Calculated properties

bare m-ZrO2(-111) surface, ordered monolayer of the thiol C11H24OS (R-SH → RS* + H*, R = 11-hydroxyundecyl, H* on a surface anion), Γ = 2.25 molecules nm⁻², 1/cell / BEEF-vdW on rev-vdW-DF2 geometries (remark: not checked against measurements) / average reaction energy per adsorbate (uncoated surface and gas as reference, negative = favourable) -1.75 eV
single bismuth atom on the (0001) face of rhenium / r2SCAN+rVV10 / distance to the closest Re atom at the transition state for the easiest surface hop 2.75 Å / height above the topmost atom of the clean surface at the saddle point of the lowest-barrier hop 2.34 Å / net atomic charge from Bader analysis at the saddle of the easiest hop 0.10 e / absolute value of the Hirshfeld-projected spin moment on the adatom, easiest-hop TS 0.00 μB
zinc-blende cadmium telluride (F-43m, No. 216), silver dopant on a cadmium site (Ag_Cd), Δμi = 0 for all elements, relative to the elemental phases / rev-vdW-DF2 with HSE06 band edges (remark: not checked against measurements) / defect formation energy at mid-gap 1.05 eV / preferred defect charge q with the electron chemical potential at mid-gap -1 e
H_i near the amorphous-Al2O3/β-Ga2O3(-201) heterointerface, 0.2 Å into the β-Ga2O3 from interface 1, bonded to 1 O at charge +1, bonded to 3 Al at charge -1 / DFT-HSE06 (remark: one site in one model; includes a wider rearrangement of the stack; not converged with the cell's size; this method missed its lab check) / effective Hubbard correlation energy U of the defect at charge 0 -3.05 eV
a-In-Zn-O (cation ratio In:Zn = 1:5), O atom (of a hydroxyl; neighbours Zn at 2.01 Å (which has 4 O), Zn at 2.10 Å (4 O), In at 2.15 Å (5 O); H at 0.997 Å; 1.0 Å from the defect) at interstitial H (charge +1; as a hydroxyl; nearest metals Zn at 2.4 Å, Zn at 2.4 Å, Zn at 2.5 Å, Zn at 2.6 Å and Zn at 2.7 Å) / LAK ΔSCF on r2SCAN geometries (remark: a learned potential made the glass; includes a lasting rearrangement of the glass; without the cell's charged background, about 0.2 eV higher per unit of positive charge) / O 1s XPS binding energy shift vs. the mean over O atoms in the defect-free film 1.77 eV
GaN (P63mc) with Ca on 2.78% of the Ga sites (1.2×10²¹ cm⁻³), periodic array of neutral dopants, at the undoped r2SCAN lattice, no spin-orbit coupling / HSE06 on r2SCAN geometries (remark: not checked against measurements) / energy shift of the bottom of the conduction band on doping, with the cores of the host atoms lined up 0.076 eV / band-unfolding weight of the CBM state 97 % / calcium character of the conduction band edge 0.2 % / minority-minus-majority spin splitting of the conduction band minimum (CBM) 0.013 eV
unmodified gold (111), ordered monolayer of the carboxylic acid C7HF5O2 (R-COOH → RCOO* + ½ H2, R = pentafluorophenyl), Γ = 3.92 molecules nm⁻², 2/cell / r2SCAN+rVV10 on rev-vdW-DF2 geometries (remark: not checked against measurements; without the herringbone reconstruction) / average reaction energy per adsorbate (uncoated surface and gas as reference, negative = favourable) -0.40 eV / bare-surface work function Φ0 5.30 eV
Ni(iPr-dad)2 adsorbed on Al/Ni-terminated NiAl(110) precovered with 1.8 CH3CH(CH2)CH3 per nm², 1.64 nm² cell, iPr-dad: 1,4-diisopropyl-1,4-diazabutadiene / r2SCAN+rVV10//rev-vdW-DF2 (remark: the same calculation in rev-vdW-DF2 missed its lab check on clean surfaces) / E_ads (negative if bound) -1.27 eV / weakening of adsorption relative to the clean surface (positive if weaker) -0.05 eV
gaseous HfF2I2 / ωB97X-D3(BJ) / permanent electric dipole moment (μ) 0.47 D
antipolar orthorhombic (Pbca) Hf0.5Zr0.5O2 with Sr on 3.12% of the cation sites and compensating vacancies on 1.56% of the O sites, clamped to the polar phase's (111) plane at -2% biaxial strain, in its own lowest orientation, one quasi-random Zr16Hf15SrO63 cell / DFT-r2SCAN (remark: not checked against measurements) / energy above the polar Pca2_1 film -22.0 meV per formula unit
non-crystalline Ta3N5, reaction Ta-N + HCl → Ta-Cl + H-N of one molecule with one Ta-N bond, single reaction site picked for a low TS: breaking bond 2 Å, first shell of attacked Ta 5 N, first shell of leaving N 3 Ta, angles to the bond at leaving atom 113° and 137° / PBE0-D3(BJ) on r2SCAN+rVV10 geometries (remark: the same calculation in r2SCAN+rVV10 missed its lab check on reaction energies; a learned potential made the glass; other bonds change too; the search is unsure in glasses with a metal; the molecule splits at another bond first; the attacked bond doesn't fully break) / ΔEr with respect to the isolated gas molecule and the empty glass host (exothermic if < 0) -0.50 eV
single Zr atom adsorbed at an A-type, square-microfaceted step of Cu(111) / transition-state theory on RPBE with r2SCAN+rVV10's prefactor (remark: the same calculation in r2SCAN+rVV10 missed its lab check on barriers; the adatom is metastable, as it's lower once it enters or rearranges the surface) / hopping rate per path for step descent at 25 °C 0.00014 s⁻¹ / hopping rate per path for step descent at 100 °C 0.24 s⁻¹ / hopping rate per path for step descent at 250 °C 1100 s⁻¹ / hopping rate per path for step descent at 400 °C 130000 s⁻¹
InF3(01-12) surface, ligand transfer F* + SiHCl(CH3)2 → H* + SiFCl(CH3)2, which hands H to a top In atom (originally bonded to 6 F), in-plane supercell area: 1.17 nm2 / r2SCAN+rVV10 (remark: not checked against measurements; other bonds change too) / reaction energy from the separated reactants to the separated products -0.11 eV / reaction energy from the separated reactants to the adsorbed products, before desorption -1.03 eV / energy to desorb the gaseous product 0.92 eV
aluminum arsenide (F-43m, No. 216), under (110)[001] shear, all other stress components relaxed / DFT-PBEsol (remark: not checked against measurements; the crystal gives way abruptly) / critical engineering shear strain at the stress peak 26.7 %
titanium diboride (P6/mmm, No. 191), Cl trapped at a vacancy of B, Cl coordinated by 3 B and 6 Ti / DFT-r2SCAN (remark: not checked against measurements) / ZPE-uncorrected E_bind(Cl_i–vacancy) with attraction taken as positive 6.43 eV / ZPE-corrected binding energy of interstitial chlorine to the vacancy (positive for attraction) 6.47 eV
Si(100)-(2×1), with one OH and one H on each dimer, and every OH on the same side of the row, C atom (in a molecule with no bond to the surface; bonded to 3 H and N; one of 6 alike) of intact adsorbed HfCp(NMe2)3, coverage 0.85 per nm² / r2SCAN ΔSCF on r2SCAN+rVV10 geometries (remark: its lab check passed, but had no case like this; the surface is metastable, as it has a lower form) / binding energy Eb of the carbon 1s level with respect to the vacuum level of the surface without adsorbates (calibrated to one measured line) 290.40 eV
amorphous oxide with a metal composition of In:Ga:Zn = 1:4:1, 102 O atoms, quenched, defect-free, sample ID 3 / HSE06 on r2SCAN geometries (remark: such values missed their lab check; a learned potential made the glass) / average absolute nuclear quadrupole coupling constant C_Q of ¹⁷O across all sites 4.85 MHz / ⟨abs(C_Q)⟩ of ¹⁷O over the 83 sites with 3 metal–O bonds each 5.24 MHz / ⟨abs(C_Q)⟩ of ¹⁷O over the 19 sites with 4 metal–O bonds each 3.19 MHz
O vacancy with added NH near the a-HfO2/a-In2O3 interface, 2.4 Å from interface 1 on the amorphous In2O3 side / DFT-HSE06 (remark: one site in one model; the glass itself may hold the carrier; the passivant doesn't stay bonded at the defect; the defect moves or rebonds away from this site; includes a wider rearrangement of the stack; this method missed its lab check) / thermodynamic charge-state transition energy (+6/+5) measured from the valence band top of amorphous In2O3 1.08 eV / thermodynamic charge-state transition energy (+5/+3) measured from the valence band top of amorphous In2O3 1.52 eV
clean β-Ga2O3(010) surface, O atom (bonded to H and C; donating an H bond to O) of intact adsorbed acetylacetone (enol), θ = 0.73 nm⁻² / r2SCAN ΔSCF on r2SCAN+rVV10 geometries (remark: its lab check passed, but had no case like this; the surface is metastable, as it has a lower form; at best metastable, as a reacted form is lower; a bond of the surface opens) / binding energy Eb of the oxygen 1s level with respect to the vacuum level of the surface without adsorbates (calibrated to one measured line) 537.37 eV / O 1s relative binding energy (substrate line set to zero) 1.03 eV / ΔBE_initial(O 1s) vs. substrate peak -0.32 eV / O 1s final-state shift vs. the substrate line 1.35 eV
PtSSe (S-Pt-Se from the bottom) on ZrS2 bilayer sliding from AbC AcB to AbC BaC stacking, site letters run upward, cations lowercase and anions uppercase, layers constrained to equal in-plane lattice constants / DFT (LDA) (remark: not checked against measurements) / lattice parameter a 3.601 Å / shift in the vacuum electrostatic potential step, Δ(V_above − V_below) -189.6 mV / half the magnitude of the change in 2D out-of-plane polarization on switching 0.839 pC/m / sliding energy barrier per unit cell out of AbC AcB stacking 23.03 meV per unit cell / areal sliding energy barrier out of AbC AcB stacking 2.050 meV Å⁻² / sliding energy barrier per unit cell out of AbC BaC stacking 10.10 meV per unit cell
gas-phase dissociation WHEt5 → WHEt4 + C2H5 / PBE0-D3(BJ)//ωB97X-D3(BJ) (remark: not checked against measurements) / ΔE_diss(0 K) 1.46 eV
zinc-blende GaP (F-43m), O on P's site next to O on P's site, charge -2, C1 symmetry, local vibrational mode: the 3rd highest of 5, shared by the defect's O and O / HSE06 at r2SCAN's lattice (remark: the cell may be too small) / vibrational wavenumber in the harmonic approximation using a cell with 64 sites and a single k point 468 cm-1
HfZrO4 (Pc), W on Hf's site next to interstitial H, polar orthorhombic phase, Hf and Zr in alternate (001) planes, charge -2, spin 1/2, about C1 symmetry, nucleus: Hf with 7 O at 2.03 to 2.31 Å, 3.83 Å from the atom with the most spin / PBEsol on HSE06 geometries (remark: hardly checked against measurements for such a metal; the isotropic part lacks core polarization) / isotropic hyperfine coupling constant of ¹⁷⁷Hf 3.36 MHz / ¹⁷⁷Hf anisotropic hyperfine parameter b (A∥ = a + 2b) 0.17 MHz
a-In-Ga-O (cation ratio In:Ga = 1:2), O atom (bonded to 2 In and 1 Ga; 2.66 Å from the defect) at interstitial H (charge -1; as a hydroxyl; nearest metals Ga at 2.4 Å, Ga at 2.4 Å, Ga at 2.5 Å, In at 2.6 Å and Ga at 3.1 Å) / DFT-r2SCAN (remark: such values missed their lab check; a learned potential made the glass; metals trap two of the electrons, and in HSE06 such forms are almost never as stable as charge +1; includes a lasting rearrangement of the glass) / ¹⁷O quadrupolar coupling constant C_Q 4.71 MHz / asymmetry parameter η of the electric field gradient tensor 0.45